Calculated properties

crystal & space group & functional & result \\
\hline
Ga$_{2}$HfCl$_{6}$ & P-31m & r2SCAN+rVV10 & in-plane electron effective mass m*$_{ab}$ 4.6 m_0; m$_{e}$*[001] 9.3 m_0 \\
Ni$_{5}$RhIn$_{3}$Sn$_{3}$ & Pmm2 & r2SCAN & V/N 17.4 Å3/atom \\
C$_{32}$H$_{22}$Cd$_{2}$N$_{6}$O$_{14}$ & P-1 & r2SCAN & r2SCAN band gap without spin-orbit coupling 2.32 eV \\
Fr$_{3}$Am(PO$_{4}$)$_{2}$ & P-3m1 & r2SCAN & E(VB) − E(VB−1) in the spin channel of the valence-band maximum 0.00 eV \\